Formula; Space group; System; Theory; Remark; Result
isolated system of one neutral tungsten atom and one neutral platinum atom; -; lowest-energy state found, with respect to the isolated atoms; scalar-relativistic r2SCAN; "not checked against measurements; lacks spin-orbit coupling, which matters here"; "interaction energy (1.8 Å apart) 1.036 eV; interaction energy (2 Å apart) -3.022 eV; interaction energy (2.2 Å apart) -4.051 eV"
amorphous In-Ga-Zn-O (In:Ga:Zn = 3:1:1); -; "O atom (bonded to 4 In; 3.39 Å from the defect) at an O vacancy (charge +2; the missing O was bonded to 2 In and 1 Zn; nearest metals In at 2.6 Å, In at 2.6 Å, Zn at 2.9 Å, Ga at 3.1 Å and In at 3.5 Å)"; r2SCAN; "not checked against measurements; a learned potential made the glass; includes a lasting rearrangement of the glass; without the cell's charged background, about 0.2 eV higher per unit of positive charge; with the core hole its sign may differ"; "initial-state O 1s binding-energy shift (relative to its element's mean in the defect-free film) 0.05 eV; initial-state O 1s binding-energy shift (relative to the same atom without the defect) -0.10 eV"
otherwise clean Si (001)-2×1 surface with +1.5% in-plane lattice strain; -; "reaction BH2* → BH* + H* (decomposition of an adsorbed fragment; the group's H moves to a surface Si atom that is three or more bonds from its site, and its B atom bonds to a surface Si atom that is two bonds from its site) at the two atoms of one dimer (Si-BH2 and Si-H), 2.44 nm² simulation cell"; RPBE//r2SCAN+rVV10; "r2SCAN+rVV10 missed its lab check on barriers; a bare dimer is flat rather than buckled in some state; a spin crossing wasn't calculated; on this stretched face a flat dimer may be lower; other bonds change too; the surface rearranged as it relaxed"; "activation barrier 1.94 eV; reverse barrier 2.36 eV"
bare, unpassivated (0001) surface of the α polymorph of Al2O3; -; "C atom (in CF; bonded to F, and to O and Al of the surface) of reacted CF2 (split into CF (on Al and O) and F (on Al)), 0.73 nm⁻² coverage"; r2SCAN on r2SCAN+rVV10 geometries; "other products may be lower; less sure, as electrons probably drifted into a level that the hole pulls down"; "Bader charge of C (with the core hole, counting its charge) 0.58 e; adsorbate's gain of Bader electrons with the core hole (which overstates the charge transfer) 1.19"
one Ru atom on free-standing pristine monolayer 1H-MoTe2; -; at the transition state for passing through; r2SCAN+rVV10; -; deformation energy of the sheet 2.55 eV
isolated system of one neutral copper atom and one neutral zirconium atom; -; energetically lowest electronic state obtained; scalar-relativistic r2SCAN; -; "energy of the next electron configuration found above the lowest (0.25 Å apart) 0.82 eV; energy of the next electron configuration found above the lowest (0.35 Å apart) 0.37 eV; energy of the next electron configuration found above the lowest (0.4 Å apart) 0.74 eV; energy of the next electron configuration found above the lowest (0.45 Å apart) 0.25 eV; energy of the next electron configuration found above the lowest (0.5 Å apart) 0.72 eV; energy of the next electron configuration found above the lowest (0.6 Å apart) 0.24 eV"
gas-phase reaction ZnCl(NHEt) → ZnCl(NH2) + C2H4; -; -; r2SCAN-D4//PBE0-D3(BJ); not checked against measurements; activation enthalpy at 298 K (one step) 248.5 kJ/mol
monoclinic IGZO (InGaZnO4); P2/m; Li_{Zn}-H_{i} associate, Ga and Zn ordered in rows, charge +1, spin 1/2, about C1 symmetry, nucleus: H with 1 O at 0.99 Å and 1 Li at 1.82 Å, part of the defect, 3.1 Å from the atom with the most spin; DD-PBE0 on HSE06 geometries; -; "isotropic ¹H hyperfine coupling a 0.01 MHz; axial ¹H hyperfine coupling b (A∥ = a + 2b) 1.99 MHz; net spin on the atom (in its Voronoi cell) -0.001 electrons"
hydroxylated hexagonal La2O3(0001), with 10.0 OH per nm²; -; "reaction SiMe3(NMe2) → SiMe3* + NMe2* (with further changes of bonds; SiMe3(NMe2) = (dimethylamino)trimethylsilane), 1.20 nm² cell, gas at 10 Pa"; transition-state theory on ωB97M-V//r2SCAN+rVV10; "r2SCAN+rVV10 missed its lab check on sticking probabilities; the slab has a lower form; the surface has many forms, and lower ones may exist; with estimated vibrations"; log10 of the rate constant of the reaction from the adsorbed state in s⁻¹ (250 °C) 0.2
amorphous HfO2 with 6.7 F per nm²; -; reaction Hf* + F* + HI(g) → HfI* + HF(g) at a top Hf atom (originally bonded to 5 F and 1 O), 1.19 nm² cell; r2SCAN+rVV10; "not checked against measurements; one patch of a glass that a learned potential made; the surface is metastable, as it has a lower form"; reaction energy of the ligand's uptake 0.29 eV
the reaction MoF* + H* → Mo* + HF* on Mo(110); -; -; harmonic transition-state theory on rev-vdW-DF2; "this method missed its lab check on barriers; the saddle is only one stage's, and another may be higher; DFT didn't follow the whole path"; "log10 of the forward rate constant in s⁻¹ (200 °C, per site at unit coverages) -6.8; log10 of the forward rate constant in s⁻¹ (300 °C, per site at unit coverages) -3.2; log10 of the forward rate constant in s⁻¹ (400 °C, per site at unit coverages) -0.6; log10 of the backward rate constant in s⁻¹ (300 °C, per site at unit coverages) 12.4"
the reaction 1/2 [RhCl(PF3)2]2(g) + 2 AlI3(g) → RhAl(s) + AlClI2(g) + 2 PF3(g) + 2 I2(g); -; -; ωB97M(2) with measured sublimation enthalpies and rev-vdW-DF2's formation energy of the solid; the same calculation in ωB97M-V missed its lab check; reaction enthalpy at 298 K 2.14 eV